Compound; System; Method; Remark; log10 k_fwd (k_fwd in s⁻¹, adsorbed reactant) at 250 °C
a-Si₃N₄ with 4.3 NH₂/nm² and 4.3 NH/nm²; reaction NH2* + iPrOH → OiPr* + NH3 (iPrOH = isopropanol), supercell area 1.16 nm², p_gas = 10 Pa; transition-state theory on HSE06-D3(BJ)//r²SCAN+rVV10; "r2SCAN+rVV10 missed its lab check on sticking probabilities; its edge-sharing tetrahedra may be unusually reactive; one patch of a glass that a learned potential made; the slab has a lower form; with estimated vibrations"; -3.2
a-SiO₂ with an OH site density of 4.1 sites/nm²; "reaction O-[C4H12NSi]* + AlMe2(OiPr) → O-AlMe(OiPr)* + [C4H12NSi]Me (AlMe2(OiPr) = isopropoxodimethylaluminium) at a full inhibitor layer of bis(dimethylamino)dimethylsilane (bound by SiMe2(NMe2)2 + H* → SiC4H12N* + C2H7N; 2.1 per nm²), supercell area 1.45 nm², p_gas = 10 Pa"; transition-state theory on rev-vdW-DF2//r²SCAN+rVV10; "not checked against measurements; one patch of a glass that a learned potential made; the slab has a lower form; with estimated vibrations"; -6.8